Task: estimate the r2SCAN+rVV10 result for CO adsorbed on fluorinated bixbyite Y2O3(111), with 3.1 bridging F per nm² (coverage 0.52 per nm², intact).
Answer: shortest bond from adsorbate C to surface Y 2.75 Å and largest change in C-O bond length on adsorption -0.003 Å